DFT results

Crystal	Space group	Case	Theory	Remark	Result
Si-H bond cleavage in Si(GeH3)(SiH3)2-H (SiGe cluster model) by aqueous HF2⁻	-	extra explicit H2O: 3, etchant: 1 mol/L, pathway: direct, no adduct	LC-ωPBE-D3(BJ)/SMD//B3LYP-D4	this method missed its lab check; the change with temperature is unreliable	per-bond log10 TST rate (rate in s⁻¹) for 1 M etchant at T = 80 °C -0.2
amorphous SiO2 with 4.1 OH/nm²	-	band of the antisymmetric Si-O stretch of O bonded to two Si (one mode per cell) at the reacting site after the step O-H* + SiMe3(OEt) → O-SiMe3* + EtOH, in-plane cell area of 1.5 nm²	rev-vdW-DF2	one small patch, and a learned potential made the glass; the product may have lower forms	mean bond distance of the stretching bonds 1.649 Å
gaseous InMe(SiH3)	-	name: methyl(silyl)indium	r2SCAN-D4//ωB97X-D3(BJ)	not checked against measurements	IP_vert 6.88 eV; adiabatic ionization potential 6.00 eV; electron affinity at the fixed neutral geometry 0.94 eV; electron affinity E(optimized neutral) − E(optimized anion) 1.56 eV; anion vertical detachment energy 1.86 eV
step Zn(C2H5)(ad) + H(ad) → C2H6(ad) + Zn(ad) on the Cu (111) facet	-	-	RPBE//rev-vdW-DF2	-	ΔE‡ from the separately adsorbed reactants 1.67 eV
pristine TiN(100)	-	inhibitor layer of methanesulfonic acid (bound by MeSO3H → CH3SO3* + ½ H2), A = 1.78 nm² per cell	optB88-vdW//r2SCAN+rVV10	r2SCAN+rVV10 missed its lab check on layers' densities and losses	coverage-dependent reaction energy per added molecule (3.9 to 4.5 molecules per nm²) -2.75 eV; coverage-dependent reaction energy per added molecule (4.5 to 5 molecules per nm²) -2.66 eV; coverage-dependent reaction energy per added molecule (5 to 5.6 molecules per nm²) -2.75 eV
first transition state in the aqueous cleavage of the Si-O bond of SiH-O at a corner of the cage Si4O6, whose other corners bear H (a cluster model of hydrogen silsesquioxane) by HF with H3O⁺	-	3 further explicit waters, etchant at 1 mol/L, its parts already together, associative path; at this point: Si-F forms and H transfer	B3LYP-D4/C-PCM	-	length of the Si–O bond to the leaving group 1.671 Å; imaginary frequency magnitude 137 1/cm; silicon–fluorine separation along the forming bond 2.270 Å; angle θ between the incipient bond and the bond to the leaving group (LG) 83 deg
monoclinic (P21/c) Hf0.5Zr0.5O2 with La on 6.25% of the cation sites, Ti on 3.12% of the cation sites and compensating vacancies on 1.56% of the O sites	-	stress-free, one quasi-random Zr15Hf14La2TiO63 cell	r2SCAN	not checked against measurements	shortest edge length of the pseudo-cubic unit cell 5.183 Å; median of the three pseudocubic lattice parameters 5.228 Å; maximum pseudocubic lattice parameter 5.325 Å
SiCH3* + H* → CH4* + Si* step on the Si-terminated (111) facet of NiSi2	-	-	harmonic transition-state theory on r2SCAN+rVV10//rev-vdW-DF2	the same calculation in rev-vdW-DF2 missed its lab check on barriers	lg(k_f/s⁻¹) at 200 °C, site-normalised, unit coverages -7.2; lg(k_f/s⁻¹) at 300 °C, site-normalised, unit coverages -3.6; lg(k_f/s⁻¹) at 400 °C, site-normalised, unit coverages -1.0; log10 of the reverse reaction rate per site in s⁻¹ at unit coverages and 300 °C -4.2
Br atom elimination from IrClBr upon gas-phase electron capture to leave the IrCl⁻ anion	-	-	PBE0-D3(BJ)//ωB97X-D3(BJ)	not checked against measurements; a ground state's spin is unsure	minimum energy thermochemically required for the reaction at 0 K 1.68 eV
the gas-phase dissociative electron attachment e⁻ + SiH2FCl → SiH2F + Cl⁻	-	-	B2GP-PLYP-D3(BJ)//ωB97X-D3(BJ)	not checked against measurements	minimum energy thermochemically required for the reaction at 0 K 1.31 eV
(Y, Nb) co-doped monoclinic HfO2 (P21/c) with 6.25% Y and 6.25% Nb on the cation sites	-	film constrained in plane to the (001) net of the polar phase, biaxially strained by -2%, own lowest-energy orientation, alloy modeled by one Hf28Y2Nb2O64 SQS	r2SCAN	not checked against measurements	shortest edge length of the pseudo-cubic unit cell 4.942 Å; median of the three pseudocubic lattice parameters 5.152 Å; maximum pseudocubic lattice parameter 5.373 Å
wurtzite Al0.67Sc0.33N with Y on 8.33% of the cation sites	-	(0001) film at -2% biaxial strain, one quasi-random Al28Sc16Y4N48 cell, single domain	PBEsol	not checked against measurements	33 component of the piezoelectric stress tensor e 2.13 C/m2; 31 component of the piezoelectric stress tensor e -0.72 C/m2; 15 component of the piezoelectric stress tensor e -0.44 C/m2; clamped-film piezoelectric coefficient e31,f -2.01 C/m2
free-standing α-PbO2-type (Pbcn) GeO2(100) slab with 8 cation layers	-	4.3 x 5.3 x 4.8 Å reference cell for hkl, uncovered surfaces	r2SCAN+rVV10	not checked against measurements	avg. bond length (cation layer no. 1 from the surface, top/bottom avg.) 1.836 Å; avg. bond length (cation layer no. 2 from the surface, top/bottom avg.) 1.885 Å; avg. bond length (cation layer no. 3 from the surface, top/bottom avg.) 1.891 Å; avg. bond length (cation layer no. 4 from the surface, top/bottom avg.) 1.890 Å
single F-for-O substitution in an amorphous oxide with cation composition In:Ga:Zn = 5:1:3	-	net charge +1, threefold-coordinated fluoride, F–In distances 2.17, 2.21, 2.52 Å	r2SCAN	a learned potential made the glass	wavenumber of the highest harmonic normal mode of the defect in a frozen host 381 1/cm; Bader charge of that F -0.81 e
gaseous ScF	-	name: scandium monofluoride	PBE0-D3(BJ)//ωB97X-D3(BJ)	-	adiabatic ionization potential 6.42 eV
O vacancy with 2 added F atoms near the amorphous Al2O3/amorphous InGaZn4O7 interface	-	at a depth of 0.4 Å in amorphous Al2O3 from interface 2	HSE06	one site in one model; a nearby site is lower; a lower state of another sort isn't counted; includes a wider rearrangement of the stack; an unsure charge correction; a lower structure may be missing; not checked against measurements	−ΔE for the capture of 2 free F atoms, E_F at the VBM of a-InGaZn4O7 4.33 eV; binding energy of 2 F relative to free atoms (positive = bound), with the Fermi level at midgap of amorphous InGaZn4O7 6.81 eV; passivation energy gain relative to 2 free F atoms (positive = bound), for the Fermi level at E_C in a-InGaZn4O7 9.28 eV
wz-AlN:Zn,Si with 16.7% Zn and 16.7% Si as percentages of all cation sites	-	(0001) film, +3% epitaxial strain, one Al32Zn8Si8N48 SQS supercell	PBEsol	the same calculation in r2SCAN+rVV10 missed its lab check	electromechanical coupling coefficient k_t² 11.1 %
diamond cubic Si	#227	platinum–sodium complex (Pt_{Si}–Na_{i}), N↑ − N↓ equivalent to 1 μB at q = +2 and 0 μB at q = +1	r2SCAN	the spin is unsure; the pair isn't bound at some charges; one charge would lose its carrier to a band; this method missed its lab check	(2+/+) double donor level above the valence band -0.09 eV; (2+/+) double donor level below the conduction band 0.87 eV
adsorbed CHCHC on Si-terminated TaSi2(10-12)	-	-	rev-vdW-DF2	this method missed its lab check; the surface itself rearranges	formation energy referenced to gas-phase CH4 and H2 2.58 eV
Al(hfac) adsorbed on Rh(111)	-	hfac: hexafluoroacetylacetonate	optB88-vdW//rev-vdW-DF2	the same calculation in rev-vdW-DF2 missed its lab check	energy of formation from Al(s), H2O(g), CH4(g), HF(g) and H2(g) 5.54 eV
amorphous TiO2 with 4.1 OH per nm²	-	reaction O-[C4H12NSi]* + MoCl5 → O-MoCl4* + [C4H12NSi]Cl* at a full inhibitor layer of bis(dimethylamino)dimethylsilane (bound by SiMe2(NMe2)2 + H* → SiC4H12N* + C2H7N; 2.0 per nm²), less one molecule per cell,, 1.46 nm² cell	optB88-vdW//r2SCAN+rVV10	not checked against measurements; an unconfirmed saddle; one patch of a glass that a learned potential made	E_TS − E(separated reactants) 0.09 eV; energy barrier with respect to the adsorbed state 1.64 eV
dissociative ionization of gaseous SbH2(NCO) to SbH2⁺ + NCO + 2e⁻ by electron impact	-	-	ωB97M-V//ωB97X-D3(BJ)	not checked against measurements	minimum energy thermochemically required for the reaction at 0 K 11.77 eV
the gas-phase dissociative electron attachment e⁻ + SeH(SMe) → Se(SMe) + H⁻	-	-	r2SCAN-D4//ωB97X-D3(BJ)	not checked against measurements	minimum energy thermochemically required for the reaction at 0 K 1.95 eV
amorphous In-Ga-Zn-O (In:Ga:Zn = 2:1:1)	-	random O atom, free of defects	LAK with a full core hole on r2SCAN geometries	such values missed their lab check; a learned potential made the glass	mean O K-edge absorption onset over the 4 sites bonded to 3 In (cross-section threshold 0.25 Mb, 1 eV broadening, calibrated to the measured ZnO peak) 531.02 eV; ⟨E_onset⟩ of O K-edge XAS over the 5 sites bound to 3 In and 1 Zn (σ = 0.25 Mb, 1 eV smearing, energy scale set by the measured ZnO peak) 531.62 eV; mean O K-edge absorption onset over the 5 sites bonded to 4 In (cross-section threshold 0.25 Mb, 1 eV broadening, calibrated to the measured ZnO peak) 531.46 eV; ⟨E_onset⟩ of O K-edge XAS over the 3 sites bound to 1 In and 2 Ga (σ = 0.25 Mb, 1 eV smearing, energy scale set by the measured ZnO peak) 532.35 eV; O K-edge XAS centroid (528–548 eV, 1 eV broadening, calibrated to the measured ZnO peak, averaged over 32 sites) 538.40 eV; lowest O K-edge XAS centroid among 32 sites (528–548 eV window, 1 eV broadening, aligned to the experimental peak of ZnO) 538.04 eV
gas-phase dissociative electron attachment e⁻ + As(tBu) → As⁻ + tBu	-	-	ωB97M-V//ωB97X-D3(BJ)	not checked against measurements	minimum energy thermochemically required for the reaction at 0 K 1.27 eV
Ni3Sn-type La3Al	#194	r2SCAN-optimized geometry	r2SCAN with spin–orbit coupling + Boltzmann transport with a constant mean free path	not checked against measurements	orbital contribution to the transverse MR ratio (3-axis avg., B·λ = 100 T·nm) 4.0 %; orbital contribution to the transverse MR ratio (3-axis avg., B·λ = 1000 T·nm) 70 %; three-axis-averaged longitudinal orbital magnetoresistance at Bλ = 100 T·nm 1.1 %; three-axis-averaged longitudinal orbital magnetoresistance at Bλ = 1000 T·nm 17 %
4H-SiC	-	silicon vacancy defect, 4H polytype, charge -2, spin 1, on the quasi-cubic site of Si, about Cs symmetry, nucleus: C with 3 Si at 1.83 Å, with the most spin	r2SCAN on HSE06 geometries	not fully relaxed; in a test radical the isotropic part was over 25% off the all-electron value	isotropic ¹³C hyperfine coupling constant 78.6 MHz; b(¹³C) (where A∥ = a + 2b) 26.3 MHz
SrTiO3/CaHfO3 superlattice (perovskite structure, (001) orientation)	-	repeated bilayer of 1 and 1 cation planes, free of stress, monoclinic space group Pc	PBEsol	not checked against measurements	ω_min of the optical phonons at Γ (40-atom cell, nonanalytic term excluded) 61 1/cm; maximum zone-center optical frequency ω_max for the 40-atom cell excluding LO-TO splitting 821 1/cm
Nb	#229	tantalum on a lattice site	LAK + defect scattering theory	spin-orbit coupling would change it	residual resistivity per atomic percent in the dilute limit 0.221 μΩ cm per at.%
amorphous In-Ga-Zn oxide (In:Ga:Zn = 1:3:2)	-	O atom (bonded to 3 Ga; 3.60 Å from the defect) at interstitial H (charge +1; as a hydroxyl; nearest metals Zn at 2.4 Å, In at 2.5 Å, In at 2.8 Å, Ga at 2.9 Å and Zn at 2.9 Å)	HSE06 on r2SCAN geometries	such values missed their lab check; a learned potential made the glass	electric quadrupole coupling constant C_Q of the O-17 nucleus 4.47 MHz
amorphous In-Ga-Zn oxide (In:Ga:Zn = 4:2:3)	-	Zn atom (bonded to 5 O at 1.99 to 2.37 Å), defect-free, quenched sample 2	LAK on r2SCAN geometries	such values missed their lab check; a learned potential made the glass	⁶⁷Zn quadrupolar coupling constant C_Q -13.4 MHz
gas-phase reaction GaCpCl2 → GaCpCl + Cl	-	-	ωB97M(2)//PBE0-D3(BJ)	not checked against measurements	BDE_298 404.8 kJ/mol